Calculated properties

With HSE06, with the vacuum from r2SCAN+rVV10, we obtain for the (0001) surface of Sn2GeS6 (P-31m, No. 162) an ionization energy I from DFT-HSE06 of 7.21 eV and a hybrid-functional (HSE06) electron affinity at the most stable facet of 5.17 eV.
Calculations on CsCu3O2 (P21/m, No. 11) with r2SCAN+rVV10 yield a ΔH_f of -0.74 eV/atom.
With r2SCAN, averaged at 300 K, we obtain for TlScF6 (R-3, No. 148) a direction-averaged hole mass of 8.68 m_0.
Calculations on Tb2ThAl6 (P6/mmm, No. 191) with DFT (r2SCAN) yield a ΔH_f of -0.53 eV/atom.
With PET-MAD, by classical dynamics, we obtain for SrGeO3 (Pm-3m, No. 221) (element: O, temperature: 1200, vacancies: 2) a log10 of the O tracer diffusion coefficient (or its upper bound) at 1200 K with 2% O vacancies, from MD with a universal interatomic potential of -6.29 cm²/s, a log₁₀ O-ion conductivity (or upper bound) at 1200 K with 2% O vacancies from MD with a universal interatomic potential of -0.70 S/cm and an activation energy for O diffusion with 2% O vacancies from MD with a universal potential of 0.67 eV.
Calculations on K3VO4 (Pnma, No. 62) with DFT (r2SCAN) yield an ion-clamped dielectric constant (r²SCAN) of 2.62.
With r2SCAN+rVV10, we obtain for KLi5O3 (P21/m) a ΔH_f of -1.83 eV/atom.
With r2SCAN+D4, we obtain for HgCd2Cl6 (P-1) a ΔH_f of -1.21 eV/atom.
Calculations on the (331) surface of LaPd2In (Fm-3m, No. 225) with DFT-PBE yield a specific surface energy of 0.80 J m⁻².
Calculations on LaIrGe (P4/nmm, No. 129) with DFT (r2SCAN) yield a ΔH_f of -0.87 eV/atom.
Calculations on AlWReO8 (P21/m, No. 11) with NEVPT2 yield a Cr³⁺ ⁴T2 band energy of 1.96 eV and a Cr(III) ⁴T1(F) vertical excitation energy of 2.96 eV.
Calculations on Nb4N5 (I4/m, No. 87) with r2SCAN, with faces that PET-OMat relaxed and DFT didn't yield an energy of formation for a particle size of 5 nm, from surface slabs optimised solely by an ML potential of -1.119 eV/atom.
Calculations on Pb2SnO6 (P-31m, No. 162) with r2SCAN+rVV10 yield a density of 8.31 g/cm3, a formation energy with respect to competing phases of 195 meV atom⁻¹ and a cohesive energy per atom of 4.12 eV/atom.
Calculations on In knocked out of InP with PBEsol with the dimer method yield a return barrier of 0.483 eV.
Calculations on Si, doped with 10^18 cm⁻³ B, grown at 720 °C with HSE (25% exact exchange in Si, 33% in Ge) defect energies with mass action (remark: an upper limit) yield a base-10 logarithm of the compensating charge per cubic centimeter of 12.
Calculations on ThNi5 (P6/mmm, No. 191) with DFT (r2SCAN) yield a density of 10.60 g/cm3, a formation energy with respect to competing phases of -56 meV atom⁻¹, a cohesive energy per atom of 5.23 eV/atom and a density of states at the Fermi energy of 0.78 per eV per atom.